r²SCAN ΔSCF on r²SCAN+rVV10 geometries run on clean (10-10)-oriented AlN surface, surface N atom (bonded to Al, and to C of the adsorbate; 1.9 Å above the adsorbate-free surface's top heavy atom) beside reacted W(CO)6 (split into C6O5W (on Al and N) and O (on Al)), 1.08 nm⁻² coverage (remark: its lab check passed, but had no case like this; other products may be lower) finished: core-level N 1s binding energy (from the vacuum level of the adsorbate-free surface, calibrated to one measured line) = 403.15 eV, core-level N 1s binding-energy shift (relative to the substrate's own line) = 2.05 eV, initial-state part of the N 1s shift (relative to the substrate's own line) = 1.81 eV, final-state (screening) part of the N 1s shift (relative to the substrate's own line) = 0.24 eV
r²SCAN+rVV10 run on a-InGaZnO4 terminated by OH at an areal density of 6.9 nm⁻², band of the scissor of SiH2 bonded to two O (one mode per cell) at the reacting site after the step O-H* + O-SiH2(NHtBu)* → (O)2SiH2* + tBuNH2 (earlier: SiH2(NHtBu)2 binds at O-H and loses NHtBu as tBuNH2), supercell cross-section 1.2 nm² (remark: not checked against measurements; one small patch, and a learned potential made the glass; the product may have lower forms) finished: infrared intensity (per cell, field normal to the surface) = 50 km/mol
hybrid DFT (HSE06) run on c-BN, titanium substitutional on boron (TiB), charge 0, spin 1/2, about D2d symmetry, nucleus: B with 4 N at 1.56 to 1.57 Å, 3.61 Å from the atom with the most spin, mean of 4 alike (remark: in a test radical the isotropic part was over 25% off the all-electron value) finished: principal ¹¹B hyperfine value (smallest in size) = -0.44 MHz, principal ¹¹B hyperfine value (middle in size) = -0.46 MHz, principal ¹¹B hyperfine value (largest in size) = 1.32 MHz, core-polarization part of the isotropic ¹¹B hyperfine coupling = 0.01 MHz
RPBE run on Co in place of Al at the NiAl(110) / TaN(0001) (WC-type, Ta-terminated) coincidence interface, 1.51 nm² of interface per solute atom, surface cell ratio 13:20, relative rotation 16.1°, residual TaN strain 1.5% / -0.6% (remark: the same calculation in r2SCAN missed its lab check; an idealized interface, with no sites tried inside the TaN; the conductor would break within itself first) finished: Rice-Wang change in the work of separation per solute atom (negative if embrittling) (solute on the TaN fracture surface) = 1.44 eV